DFT results

| Crystal | Space group | Case | Functional | Result |
|---|---|---|---|---|
| intermetallic Ti₄PtAg | #123 | - | DFT (LDA) | mean density of states in a window of roughly ±0.2 eV centred on E_F 0.620 states/eV per atom |
| Y2CoCuC | P4/mmm | on the lattice of Y2CoPdC | DFT-HSE06 | mean density of states in a window of roughly ±0.2 eV centred on E_F 0.299 states/eV per atom; largest local magnetic moment (spin contribution) 0.146 Bohr magnetons |
| TiMnSb | P4/nmm | - | MS0 | mean density of states in a window of roughly ±0.2 eV centred on E_F 0.458 states/eV per atom |
| Te | Pm-3m | - | DFT-HSE06 | mean density of states in a window of roughly ±0.2 eV centred on E_F 0.441 states/eV per atom; avg. Fermi velocity v_F 19.60 10⁵ m/s |